Computed values

Task: estimate the r2SCAN+rVV10 result for HfCp(NMe2)3 adsorbed on amorphous HfO2 with 6.7 OH per nm² (non-dissociative adsorption, θ = 0.84 nm⁻²) (remark: one small patch, and a learned potential made the glass; at best metastable, as a reacted form is lower in r2SCAN+rVV10; a bond of the surface opens).
Answer: shortest bond from adsorbate N to surface Hf 2.33 Å, shortest bond from adsorbate Hf to surface O 2.14 Å, closest H···N hydrogen-bonding contact, surface O-H as donor 1.78 Å, largest change in hafnium-nitrogen bond length on adsorption 0.257 Å, largest change in hafnium-carbon bond length on adsorption 0.081 Å and largest change in carbon-nitrogen bond length on adsorption 0.027 Å